Calculated properties

Q: What does rVV10 give for an isolated sheet of monoclinic Sb₆SSe₄Te₄ [No. 8] (1 layer)?
A: The average electron effective mass is 0.11 m_e.

Q: What does PBE0@PBE give for the (110) surface of 3C-SiC [F-43m] (4.7 Å film, hydrogen-capped)?
A: The computed bandgap is 4.4 eV.
When bulk SiC (β (cubic, diamond-type), F-43m) is measured, the band gap is 2.2 eV.

Q: What does MEAM (force field) give for the (112̄0) face of hexagonal niobium(IV) carbide [No. 194] (7.8 Å film)?
A: The surface energy γ is 2.6 J/m^2.
In experiments on NbC (Fm-3m), the mean surface energy is 2.35 J/m².

Q: What does DFT (PBEsol) give for the (010) face of monoclinic In₂GaAlP₄ [No. 8] (10.0 Å film)?
A: The surface energy γ is 0.7 J/m^2.

Q: What does DFT (PBEsol) give for monoclinic CoPdPtNi [No. 6]?
A: The magnetic moment per atom is 0.8 μ_B/atom.

Q: What does PET-OMAD-S (machine-learned potential) give for monoclinic tantalum diarsenide [No. 12]?
A: The E_f is -0.5 eV atom⁻¹.

Q: What does DFT (PBE) give for the neutral Ga vacancy (V_Ga) in zinc blende gallium monophosphide [No. 216] (32-atom cell, P-rich)?
A: The ΔEf is 3.5 eV.

Q: What does DFT-LDA give for the (11-20) surface of NiAs-type PtBi [P63/mmc] (6.5 Å film)?
A: The mean NN distance is 2.750 Å, the separation of the film's two opposite outermost atomic planes is 4.346 Å and the minimum distance between any two atoms is 2.721 Å.